Computed values

[r2SCAN-D4/SMD//B3LYP-D4] aqueous reaction HOOCCOOH + Ga(OH)2(OGa(OH)2(H2O))(H2O) → Ga(OH)2(OC(O)(C(O)(OH)))(H2O) + Ga(OH)3(H2O), 1 molar in pure water, molecules treated as undissociated, explicit solvent omitted (remark: checked against only a few measurements): ΔG_rxn at 25 °C = 17.1 kJ mol⁻¹
[ωB97M-V/C-PCM//B3LYP-D4] the aqueous reaction H2O + Ga(OH)2(SbH2)(H2O) → Ga(OH)3(H2O) + SbH3, undissociated molecules at 1 mol/L in pure water, no explicit solvent (remark: checked against only a few measurements): ΔG_rxn at 25 °C = -0.3 kJ mol⁻¹
[LC-ωPBE-D3(BJ)/SMD//B3LYP-D4] HF + SiHF2(SiH3) → SiF3(SiH3) + H2 (in water), 1 molar in pure water, molecules treated as undissociated, explicit solvent omitted (remark: checked against only a few measurements; the continuum hydrates HF too weakly): ΔG_rxn at 25 °C = -115.4 kJ mol⁻¹
[ωB97M-V/C-PCM//B3LYP-D4] CH3C(O)OOH + GeHF(SiH3)2 → CH3COOH + GeHF(SiH3)(OSiH3) (in water), 1 molar in pure water, molecules treated as undissociated, explicit solvent omitted (remark: checked against only a few measurements): ΔG_rxn at 25 °C = -444.3 kJ mol⁻¹
[ωB97M-V/SMD//B3LYP-D4] aqueous reaction HOOCCOOH + Sn(OH)3(OGa(OH)2(H2O)) → Ga(OH)2(OC(O)(C(O)(OH)))(H2O) + Sn(OH)4, 1 molar in pure water, molecules treated as undissociated, explicit solvent omitted (remark: checked against only a few measurements): ΔG_rxn at 25 °C = -25.9 kJ mol⁻¹, electronic energy change of the reaction = -14.3 kJ mol⁻¹
[ωB97M-V/C-PCM//B3LYP-D4] the aqueous reaction SiF3(N(SiH3)2) + H2SO4 → SiF3(OS(O)2(OH)) + SiH3(NHSiH3), undissociated molecules at 1 mol/L in pure water, no explicit solvent (remark: checked against only a few measurements): ΔG_rxn at 25 °C = 6.0 kJ mol⁻¹
[PBE0-D3(BJ)/SMD//B3LYP-D4] the aqueous reaction H2O + SiH(OH)(SiH3)2 → SiH(OH)2(SiH3) + SiH4, undissociated molecules at 1 mol/L in pure water, no explicit solvent (remark: checked against only a few measurements): ΔG_rxn at 25 °C = -87.0 kJ mol⁻¹
[ωB97M-V/C-PCM//B3LYP-D4] reaction HF + In(OH)2(OGa(OH)2(H2O))(H2O) → Ga(OH)3(H2O) + InF(OH)2(H2O) in water, 1 molar in pure water, molecules treated as undissociated, explicit solvent omitted (remark: checked against only a few measurements): ΔG_rxn at 25 °C = 1.9 kJ mol⁻¹
[ωB97M-V/SMD//B3LYP-D4] HCl + Al(OH)2(SbH2)(H2O) → AlCl(OH)2(H2O) + SbH3 (in water), 1 molar in pure water, molecules treated as undissociated, explicit solvent omitted (remark: checked against only a few measurements): ΔG_rxn at 25 °C = -124.6 kJ mol⁻¹, electronic energy change of the reaction = -121.9 kJ mol⁻¹
[PBE0-D3(BJ)/SMD//B3LYP-D4] H2O2 + SiH2(OH)(SiH2SiH3) → H2O + SiH2(OH)(OSiH2SiH3) (in water), 1 molar in pure water, molecules treated as undissociated, explicit solvent omitted (remark: checked against only a few measurements): ΔG_rxn at 25 °C = -496.2 kJ mol⁻¹
[PBE0-D3(BJ)/SMD//B3LYP-D4] H2O2 + SiH4 → H2O + SiH3(OH) (in water), 1 molar in pure water, molecules treated as undissociated, explicit solvent omitted (remark: checked against only a few measurements): ΔG_rxn at 25 °C = -406.2 kJ mol⁻¹
[PBE0-D3(BJ)/SMD//B3LYP-D4] aqueous reaction HF + H6N2O2Si2 (SMILES O[Si]1(O)N[SiH2]N1) → SiF(OH)2(NHSiH2NH2), 1 molar in pure water, molecules treated as undissociated, explicit solvent omitted (remark: checked against only a few measurements; the continuum hydrates HF too weakly): ΔG_rxn at 25 °C = -125.9 kJ mol⁻¹